Calculated properties

With r²SCAN, we obtain for calcite-type NiCO3 (remark: not the ground state) a net magnetization of 0.40 μ_B/atom.

With GGA-PBEsol, we obtain for the rhombohedral Ni2Fe2AsP (11-20) surface (R-3m) (t_film = 5.6 Å) a net magnetization of 0.48 μ_B/atom.

With GGA-PBEsol, we obtain for the (100) surface of FePdNi2 (I4/mmm) (7.3 Å film) a net magnetization of 1.18 μ_B/atom.

With DFT-LDA, we obtain for the monoclinic Al2CuTi3 (001) surface (P2/m) (t_film = 6.8 Å) a net magnetization of 0.00 μ_B/atom.

Calculations on the D019 GaFe3 (0001) surface (P6_3/mmc) (t_film = 6.2 Å) with r²SCAN yield a net magnetization of 1.91 μ_B/atom.

With DFT-LDA, we obtain for the hexagonal FeNi (11-20) surface (P-6m2) (t_film = 8.6 Å) a net magnetization of 1.65 μ_B/atom.

Calculations on the trigonal CuCo (10-10) surface (P-3m1) (t_film = 4.3 Å) with GGA-PBE yield a net magnetization of 0.87 μ_B/atom.

With DFT-LDA, we obtain for Co2Sb (P4/nmm) a net magnetization of 0.41 μ_B/atom.

Calculations on the (110) surface of GdYN2 (P4/mmm) (9.8 Å film) with GGA-PBEsol yield a net magnetization of 1.75 μ_B/atom.

Calculations on BaFe2Se3 (Pnma) with GGA-PBEsol (remark: not the ground state) yield a net magnetization of 0.93 μ_B/atom.

Calculations on the trigonal ZnCoOS (11-20) surface (P3m1) (t_film = 6.9 Å) with DFT-LDA yield a net magnetization of 0.74 μ_B/atom.

With DFT-LDA, we obtain for tetragonal Al2NiCo (P4/mmm) a net magnetization of 0.06 μ_B/atom.

Calculations on monoclinic MnMgK2F6 (C2/m) with DFT-LDA yield a net magnetization of 0.50 μ_B/atom.

With GGA-PBE, we obtain for an ultrathin sheet of CrI3 a net magnetization of 0.75 μ_B/atom.

With r²SCAN, we obtain for rhombohedral Al3TiO6 (R3) a net magnetization of 0.10 μ_B/atom.

Calculations on the (110) surface of CoCuAl (F-43m) (9.7 Å film) with DFT-LDA (remark: doubtful: the run may have ended in a false, metastable or unconverged electronic or spin state) yield a net magnetization of 0.04 μ_B/atom.